Calculations on the etch step (*Ge)2(*GeH)GeF + H2O(g) → (*Ge)(*GeH)GeF(OH) + *GeH (H2O breaking the Ge-Ge back bond) on Ge(100)-(2×1), with one H on each dimer atom (1.28 nm² cell) with r2SCAN+rVV10 yield a Ge-O distance at the transition state (a bond that the reaction forms) of 1.92 Å, a Ge-H distance at the transition state (a bond that the reaction forms) of 1.81 Å, a O-H distance at the transition state (a bond that the reaction breaks) of 1.23 Å, a Ge-Ge distance at the transition state (a bond that the reaction breaks) of 3.31 Å and a lower bound on the transition state's imaginary frequency of 904 cm-1.